First-principles data

amorphous SiO$_{2}$ with 4.1×10¹⁴ OH/cm², (cyclopentadienyl)tris(dimethylamido)hafnium adsorbed on a full inhibitor layer of pivalic acid (bound by tBuCOOH + OH* → C5H9O2* + H2O; 2.8 per nm²), A = 1.45 nm² per cell by optB88-vdW//r2SCAN+rVV10 (remark: not checked against measurements; one patch of a glass that a learned potential made; the slab has a lower form) → adsorption energy of the intact molecule, negative when bound -1.27 eV
amorphous InGaZnO$_{4}$ with a low mass density of 5.53 g cm⁻³, Ga atom (bonded to 4 O; 2.74 Å from the defect) at interstitial H (charge -1; as a hydroxyl; nearest metals Ga at 2.6 Å, Ga at 2.7 Å, Zn at 2.8 Å, In at 2.9 Å and In at 3.0 Å) by HSE06 on r2SCAN geometries (remark: such values missed their lab check; a learned potential made the glass; metals trap two of the electrons, and in HSE06 such forms are almost never as stable as charge +1; includes a lasting rearrangement of the glass) → ⁷¹Ga quadrupole coupling constant (C_Q) 15.5 MHz